rocksalt BaS (Fm-3m, No. 225) / HSEsol / electronic contribution to the dielectric constant 4.40 [expt.: electronic permittivity = 4.5 (rock-salt)]
chalcopyrite GaCuS<sub>2</sub> / PBE (remark: of the electrons alone, at long wavelengths) / refractive index n 2.98 / birefringence 0.00683 [expt.: refractive index = 2.67 (chalcopyrite), size of the birefringence = 0.0057 (ne < no)]